When a single Ti adatom on Al(110) is calculated with r2SCAN+rVV10 (remark: this method missed its lab check on metal adatoms; one such structure, met by chance), the adsorption energy from the free atom, once it has entered or rearranged the surface is -5.246 eV.